Computed values

Formula	Symmetry	Theory	Remark	Result
rhombohedral Ba<sub>2</sub>LaBiO<sub>6</sub>	No. 148	PBEsol	doubtful: the cell is unstable against strain in DFT	C<sub>11</sub> 165.8 GPa; C<sub>12</sub> 115.2 GPa; C<sub>13</sub> 77.66 GPa; C<sub>33</sub> 157.0 GPa; C<sub>44</sub> -0.66 GPa
cubic PbPo	No. 216	r2SCAN	doubtful: the cell is unstable against strain in DFT	C<sub>11</sub> 26.51 GPa; C<sub>12</sub> 24.30 GPa; C<sub>44</sub> -6.99 GPa
tetragonal Ca<sub>3</sub>In<sub>2</sub>O<sub>5</sub>Se	No. 123	SevenNet-0 (machine-learned potential)	doubtful: the cell is unstable against strain in DFT	C<sub>11</sub> 111.3 GPa; C<sub>12</sub> 144.7 GPa; C<sub>13</sub> 51.80 GPa; C<sub>33</sub> 85.70 GPa; C<sub>44</sub> -28.70 GPa
NiAu2CuIn2	P3m1	PET-OMat-S (machine-learned potential)	-	C<sub>11</sub> 144.8 GPa; C<sub>12</sub> 100.8 GPa; C<sub>13</sub> 77.80 GPa; C<sub>33</sub> 133.4 GPa; C<sub>44</sub> 14.79 GPa
In2B3N5	I-4m2	PBEsol	doubtful: the cell is unstable against strain in DFT	C<sub>11</sub> 474.4 GPa; C<sub>12</sub> 75.30 GPa; C<sub>13</sub> 157.9 GPa; C<sub>33</sub> 495.6 GPa; C<sub>44</sub> -122.3 GPa
AuAg2Sn3	P63/mmc	SevenNet-0 (machine-learned potential)	-	C<sub>11</sub> 71.60 GPa; C<sub>12</sub> 72.92 GPa; C<sub>13</sub> 61.75 GPa; C<sub>33</sub> 107.7 GPa; C<sub>44</sub> 16.78 GPa
Zn3MgO	Pm-3m	MACE-MPA-0 (machine-learned potential)	-	C<sub>11</sub> 307.8 GPa; C<sub>12</sub> 39.67 GPa; C<sub>44</sub> -35.95 GPa
tetragonal AgBSe<sub>2</sub>	No. 122	PET-OMat-S (machine-learned potential)	doubtful: the cell is unstable against strain in DFT	C<sub>11</sub> 109.7 GPa; C<sub>12</sub> 62.50 GPa; C<sub>13</sub> 59.34 GPa; C<sub>33</sub> 78.79 GPa; C<sub>44</sub> -183.3 GPa